DFT results

[r²SCAN+rVV10//rev-vdW-DF2] CHCHCCH2O adsorbed on the Ru(10-11) surface (remark: the same calculation in rev-vdW-DF2 missed its lab check): formation energy referenced to gas-phase CH4, H2O and H2 = 3.10 eV
[RPBE//r²SCAN+rVV10] β-Si3N4(0001) substrate with reactive-site densities of 6.0 NH2/nm² and 6.0 NH/nm², reaction Hf-N-H* + Si2Cl6 → Hf-N-Si(SiCl3)Cl2* + HCl (next cycle's ligand exchange; following N-H* + HfCl4 → N-HfCl3* + HCl and then N-HfCl3* + NH3 → N-HfCl2(NH2)* + HCl and then N-HfCl2(NH2)* + NH3 → N-HfCl(NH2)2* + HCl and then N-HfCl(NH2)2* + NH3 → N-Hf(NH2)3* + HCl; the grafted Hf is bonded to one N and two NH2 of the surface; SiCl3 = trichlorosilyl), 1.50 nm² cell (remark: not checked against measurements): E_ads of the unreacted molecule (negative = bound) = -0.07 eV, energy change on going from the separated reactants to the separated products = 0.23 eV, E_rxn at the most stable site found (separated products vs. separated reactants) = -0.14 eV
[PBE0-D3(BJ)/SMD//B3LYP-D4] aqueous oxidation of the Si-P bond of SiH2(OH)-PH2 (a cluster model of phosphorus-doped silicon) by peracetic acid, 3 further explicit waters, etchant at 1 mol/L, multistep oxidation (remark: this method missed its lab check): free energy ΔG at 25 °C of transition state 4 (formation of the Si-O bond) relative to the free reactants = -285.5 kJ/mol, Gibbs energy of the fourth intermediate relative to the separated reactants (adduct after the oxidant has split, 25 °C) = -305.7 kJ/mol, Gibbs energy ΔG of the post-reactive complex relative to the reactants at infinite separation (25 °C) = -389.9 kJ/mol
[DD-PBE0] N on O's site in amorphous InGaZnO4 of low density (5.24 g/cm³), at an O site originally bonded to Ga at 1.81 Å, Ga at 1.86 Å, Zn at 2.00 Å (remark: a learned potential made the glass; not checked against measurements, and a related check on crystals missed; a single hole may be bound too weakly; one site in one model; includes a lasting rearrangement of the glass): trap depth E_c − E_t (0/+) = 2.16 eV, trap level E_t − E_v (0/+) = 1.68 eV
[transition-state theory on optB88-vdW//r²SCAN+rVV10] amorphous SiO2 with 4.1 OH per nm², reaction O-[C4H12NSi]* + Hf(MeCp)2Me(OMe) → O-Hf(MeCp)2(OMe)* + [C4H12NSi]Me (Hf(MeCp)2Me(OMe) = methoxo(methyl)bis(methylcyclopentadienyl)hafnium) at a full inhibitor layer of bis(dimethylamino)dimethylsilane (bound by SiMe2(NMe2)2 + H* → SiC4H12N* + C2H7N; 2.1 per nm²), less one molecule per cell,, 1.45 nm² cell, gas at 10 Pa (remark: not checked against measurements; a higher saddle may lie on the way; from a constrained structure, not a true saddle; one patch of a glass that a learned potential made; the reference layer relaxed to a lower form; the slab has a lower form; with estimated vibrations): log10(net TOF / s⁻¹) at 150 °C, without competing reactions = -26.0, log10(net TOF / s⁻¹) at 250 °C, without competing reactions = -21.8, log10(net TOF / s⁻¹) at 350 °C, without competing reactions = -18.9
[scalar-relativistic PBE0] an isolated pair of neutral P and Mn atoms, lowest electronic state found, spin-unrestricted (remark: unlike r2SCAN's): difference between the numbers of majority- and minority-spin electrons at 1 Å = 2, difference between the numbers of majority- and minority-spin electrons at 1.2 Å = 4, difference between the numbers of majority- and minority-spin electrons at 1.5 Å = 2, difference between the numbers of majority- and minority-spin electrons at 1.6 Å = 2
[r²SCAN+rVV10] free-standing Hf0.5Zr0.5O2 slab (parent phase: tetragonal P42/nmc, orientation: (110), cation layers: 8), indexed on a 3.6 × 3.6 × 5.2 Å cell, Hf and Zr in alternate planes, in-plane lattice relaxed, with areas as cut, bare (remark: not checked against measurements): average bond length d_avg of surface O coordinated to 2 metal atoms = 2.02 Å, mean QTAIM charge of surface O with 2 nearest-neighbour cations = -1.27 e, average bond length d_avg of surface O coordinated to 3 metal atoms = 2.11 Å, mean QTAIM charge of surface O with 3 nearest-neighbour cations = -1.33 e, average bond length d_avg of surface O coordinated to 4 metal atoms = 2.23 Å, mean QTAIM charge of surface O with 4 nearest-neighbour cations = -1.34 e
[PBEsol ΔSCF on r²SCAN+rVV10 geometries] hydroxylated monoclinic HfO2(-111), with 2.3 terminal OH and 2.3 bridging OH per nm², surface Hf atom (bonded to 6 O and H; 1.6 Å below the adsorbate-free surface's top heavy atom; one of 2 alike) beside intact adsorbed SiH3(NiPr2), coverage 0.76 per nm² (remark: its lab check passed, but had no case like this; less sure for a transition metal in a compound): ΔBE(Hf 4f7/2) vs. the substrate peak = 0.04 eV
[r²SCAN-D4//ωB97X-D3(BJ)] gaseous CrS3, name: chromium trisulfide (remark: not checked against measurements; not a one-electron transition, so may not be a spectrum's first strong band): vertical electron affinity = 3.47 eV, vertical detachment energy of the anion = 3.60 eV
[DFT (PBEsol)] rutile cell of 8 TiO2 formula units in which tin replaces 1 of the titanium atoms, (101) film clamped to the lattice of IrO2, space group P-1, the ideal rutile cell's axes, single domain at 0 K and fixed strain (remark: the same calculation in r2SCAN+rVV10 missed its lab check; for one orientation of the dopants; undoped rutile TiO2 comes out much too soft): relative permittivity normal to the film between −1 and +1 MV/cm = 251, out-of-plane ΔP at 1 MV/cm = 22.14 μC/cm2, electrostatic energy density stored at 1 MV/cm along the film normal = 6.37 J/cm³
[ωB97M-V//ωB97X-D3(BJ)] gas-phase dissociation MgCp(SH)⁺ → MgCp + SH⁺ (remark: not checked against measurements): E_diss at 0 K = 5.48 eV
[ωB97M-V//ωB97X-D3(BJ)] gaseous HfOI⁻, anion of: iodooxohafnium: GS spin multiplicity = 1
[ωB97M(2)//PBE0-D3(BJ)] gas-phase reaction [BEt3]2 → 2 BEt3 (remark: not checked against measurements; the dimer is a loose pair): 298 K dissociation enthalpy = 16.6 kJ/mol
[DFT (PBEsol)] W substituting for Si at the (114)[1-10] symmetric tilt grain boundary in C11b WSi2, one antisite atom per 0.82 nm² (remark: not checked against measurements; the fracture surfaces are metastable): embrittling potency per antisite atom in the Rice-Wang model, in the sign convention negative = embrittler and positive = cohesion enhancer, for the most stable site on either fracture surface = 0.13 eV
[rev-vdW-DF2] a single W adatom on bare RuAl(110) (remark: the same calculation in r2SCAN+rVV10 missed its lab check on barriers): lowest hopping diffusion barrier = 1.723 eV
[r²SCAN-D4//PBE0-D3(BJ)] the gas-phase reaction AlH2(MeCp) → AlH3 + cyclo[C(CH2)CHCHCHCH] (remark: the same calculation in ωB97M-V missed its lab check): molar enthalpy of reaction at 298 K = 212.5 kJ/mol